Compound & Symmetry & System & Functional & Remark & Energy of formation [eV] \\
\hline
orthorhombic VWNb$_{2}$O$_{8}$ & Cmm2 & Va$_{Nb}$[0] center (site 2 of 2), 24-atom cell, from the pure elements & optB88-vdW & not the ground state; doubtful: it includes the strain energy of another functional's geometry & 4.01 \\
rhombohedral Al$_{2}$YLaO$_{6}$ & R32 & Va$_{Al}$[0] center, 40-atom cell, from the pure elements & SevenNet-l3i5 (machine-learned potential) & - & 11.11 \\
hexagonal Nb$_{2}$TaP$_{3}$ & P-6m2 & P$_{Nb}$[0] center, 24-atom cell, from the pure elements & GGA-PBE & - & 4.49 \\
orthorhombic RhRu$_{11}$ & Amm2 & H$_{i}$[0] center, 36-atom cell, Ru-rich & r²SCAN & - & 0.31 \\
NbS$_{2}$ & - & Va$_{S}$[0] center in a sheet, 36-atom cell, S-rich & PET-OMAD-S (machine-learned potential) & - & 1.80 \\
Te-I & - & F$_{i}$[0] center, 27-atom cell, from the pure elements & SevenNet-l3i5 (machine-learned potential) & doubtful: it includes the strain energy of another functional's geometry & -1.50 \\
trigonal Al$_{2}$PAs & P3m1 & P$_{As}$[0] center, 36-atom cell, from the pure elements & GGA-PBE & - & -0.33 \\
orthorhombic BiCuSCl$_{2}$ & Cmcm & S$_{i}$[0] center, 30-atom cell, from the pure elements & PBE+D3(BJ) & - & 1.04 \\
galena (PbS) & - & Va$_{S}$[0] center, 32-atom cell, Pb-rich & PET-MAD-S 1.6 (machine-learned potential) & - & 1.55 \\
monoclinic AuPt$_{3}$La$_{2}$Si$_{4}$ & C2 & N$_{i}$[0] center, 30-atom cell, from the pure elements & GGA-PBEsol & - & 0.18 \\
orthorhombic AlGa$_{4}$P$_{5}$ & Imm2 & Va$_{P}$[0] center (next to 2 Al and 2 Ga), 30-atom cell, from the pure elements & RPBE & doubtful: it includes the strain energy of another functional's geometry & 3.56 \\
monoclinic GaIn$_{3}$P$_{3}$Sb & Pm & In$_{i}$[0] center, 32-atom cell, from the pure elements & GGA-PBEsol & - & 2.29 \\
tetragonal Pt$_{4}$Ru & I4/mmm & Pt$_{Ru}$[0] center, 25-atom cell, Pt-rich & GGA-PBEsol & doubtful: it includes the strain energy of another functional's geometry & 0.10 \\
monoclinic AlGa$_{4}$YN$_{6}$ & Cm & Va$_{Ga}$[0] center (site 2 of 2), 36-atom cell, from the pure elements & r2SCAN+rVV10 & doubtful: it includes the strain energy of another functional's geometry & 7.62 \\
tetragonal CuLaSb$_{2}$ & P4/nmm & Va$_{La}$[0] center, 32-atom cell, from the pure elements & AM05 & doubtful: it includes the strain energy of another functional's geometry & 4.50 \\
TlBiS2 & R-3m & neutral Bi-on-Tl antisite, under +1.5% of biaxial strain in the (0001) plane, 28-atom cell, from the pure elements & r²SCAN & doubtful: it includes the strain energy of another functional's geometry & 1.43 \\